DFT results

According to r²SCAN+rVV10, Y,P co-doped antipolar orthorhombic Pbca Hf0.5Zr0.5O2 with 3.12% Y and 3.12% P on the cation sites (zero external stress, random alloy modelled by one Hf15Zr15YPO64 SQS) has an effective coordination number of yttrium of 6.8, an average first-shell bond length of Y of 2.258 Å, an effective coordination number of hafnium of 6.7, an average first-shell bond length of Hf of 2.131 Å, an effective coordination number of zirconium of 6.6 and an average first-shell bond length of Zr of 2.142 Å.
At the r²SCAN+rVV10 level, polar orthorhombic (Pca21) HfO2 with Y on 12.5% of the cation sites and compensating vacancies on 3.12% of the O sites (polar-phase (111) in-plane lattice, ε∥ = 0%, this phase in its lowest-energy epitaxial orientation, single quasirandom Hf28Y4O62 supercell) shows an effective coordination number of yttrium of 6.8, an average first-shell bond length of Y of 2.286 Å, an effective coordination number of hafnium of 6.5, an average first-shell bond length of Hf of 2.125 Å, an effective coordination number of oxygen of 3.4 and an average first-shell bond length of O of 2.138 Å.